Computed values

When tetragonal La₂Ni₃AlSi₄ in P-4m2 is calculated with r2SCAN meta-GGA, the shear modulus is 71.8 GPa, the Young's modulus is 180 GPa, the Poisson ratio is 0.26, the density is 5.91 g/cm³, the hydrostatic bulk modulus is 123 GPa and the universal anisotropy index is 0.36. When hexagonal Hf₃Zr₃CuSb₂ in P-62m is calculated with r2SCAN meta-GGA, the shear modulus is 72.9 GPa, the Young's modulus is 183 GPa, the Poisson ratio is 0.26, the density is 9.73 g/cm³, the hydrostatic bulk modulus is 124 GPa and the universal anisotropy index is 0.22. We ran r2SCAN meta-GGA on rhombohedral Pb₈Zn(BO₃)₆ in R-3 and found that its shear modulus is 13.0 GPa, its Young's modulus is 35.8 GPa, its Poisson ratio is 0.37, its density is 7.11 g/cm³, its hydrostatic bulk modulus is 47.6 GPa and its universal anisotropy index is 1.8. We ran r2SCAN meta-GGA on orthorhombic NdBC in P2₁2₁2₁ and found that its shear modulus is 63.0 GPa, its Young's modulus is 160 GPa, its Poisson ratio is 0.27, its density is 6.29 g/cm³, its hydrostatic bulk modulus is 114 GPa and its universal anisotropy index is 0.76. We ran r2SCAN meta-GGA on KAlO2 in Fd-3m and found that its shear modulus is 41.0 GPa, its Young's modulus is 108 GPa, its Poisson ratio is 0.32, its density is 2.56 g/cm³, its hydrostatic bulk modulus is 99.5 GPa and its universal anisotropy index is 3.8. We ran r2SCAN meta-GGA on YPt2In7 in I4/mmm and found that its shear modulus is 34.7 GPa, its Young's modulus is 90.9 GPa, its Poisson ratio is 0.31, its density is 9.17 g/cm³, its hydrostatic bulk modulus is 79.5 GPa and its universal anisotropy index is 0.09. When trigonal AcCoIrO₆ in P312 is calculated with r²SCAN+U, the shear modulus is 50.8 GPa, the Young's modulus is 137 GPa, the Poisson ratio is 0.35, the density is 7.93 g/cm³, the hydrostatic bulk modulus is 146 GPa and the universal anisotropy index is 1.1. When Sc2Mg2IrIn6 in P4/mmm is calculated with r2SCAN meta-GGA, the shear modulus is 42.9 GPa, the Young's modulus is 108 GPa, the Poisson ratio is 0.26, the density is 7.08 g/cm³, the hydrostatic bulk modulus is 73.9 GPa and the universal anisotropy index is 0.18.